First-principles data

| crystal | system | functional | remark | result |
|---|---|---|---|---|
| α-cristobalite SiO2(101) at a hydroxyl coverage of 4.9 nm⁻² (one OH per silanol Si) | reaction O-Al(iBu)2* → O-AlH(iBu)* + Me2C=CH2 (β-hydride elimination; following O-H* + Al(iBu)3 → O-Al(iBu)2* + isobutane; the grafted Al is bonded to one O and one OH of the surface), 1.63 nm² cell | transition-state theory on rev-vdW-DF2//r2SCAN+rVV10 | not checked against measurements; a higher saddle may lie on the way; the products lie above the transition state | log10 of the rate constant of crossing the barrier in s⁻¹ (100 °C) -6.7; log10 of the rate constant of crossing the barrier in s⁻¹ (200 °C) -2.4; log10 of the rate constant of crossing the barrier in s⁻¹ (300 °C) 0.4; log10 of the rate constant of crossing the barrier in s⁻¹ (400 °C) 2.4 |
| clean alpha-Al2O3 (0001) | reaction SiCl3* → SiCl2* + Cl* (further dissociation; following Si2Cl6 → SiCl3* + SiCl3*; the grafted Si is bonded to one O of the surface; SiCl3 = trichlorosilyl), 1.37 nm² cell | transition-state theory on HSE06-D3(BJ)//r2SCAN+rVV10 | not checked against measurements | log10 of the rate constant of crossing the barrier in s⁻¹ (from the start of the path, 100 °C) 11.0; log10 of the rate constant of crossing the barrier in s⁻¹ (from the start of the path, 200 °C) 11.4; log10 of the rate constant of crossing the barrier in s⁻¹ (from the start of the path, 300 °C) 11.6; log10 of the rate constant of crossing the barrier in s⁻¹ (from the start of the path, 400 °C) 11.8 |
| Si(100)-2×1 fully terminated by H–Si–Si–H dimers | reaction Si-H* + SiH2(NEt2)2 → Si-NEt2* + SiH3(NEt2) (ligand's swap with surface hydrogen), 1.18 nm² cell | transition-state theory on rev-vdW-DF2//r2SCAN+rVV10 | not checked against measurements; a higher saddle may lie on the way; a lower path may exist; crowded by its periodic images | log10 of the rate constant of crossing the barrier in s⁻¹ (from the adsorbed state, 100 °C) -3.9; log10 of the rate constant of crossing the barrier in s⁻¹ (from the adsorbed state, 200 °C) -0.6; log10 of the rate constant of crossing the barrier in s⁻¹ (from the adsorbed state, 300 °C) 1.6; log10 of the rate constant of crossing the barrier in s⁻¹ (from the adsorbed state, 400 °C) 3.1 |
| β-Si3N4(0001) with 6.0 F and 6.0 NH per nm² | etch step (*N)2(*NH)SiF + HF(g) + H2O(g) → (*N)(*NH)SiF2 + *NH + H2O(g) (HF breaking the Si-N back bond (to *N), with H2O as the proton's relay), 1.50 nm² cell | transition-state theory on rev-vdW-DF2//r2SCAN+rVV10 | r2SCAN+rVV10 missed its lab check on barriers | log10 of the rate constant of crossing the barrier in s⁻¹ (from the adsorbed state, 25 °C) -8.2; log10 of the rate constant of crossing the barrier in s⁻¹ (from the adsorbed state, 250 °C) -0.3; log10 of the rate constant of crossing the barrier in s⁻¹ (from the adsorbed state, 600 °C) 3.8 |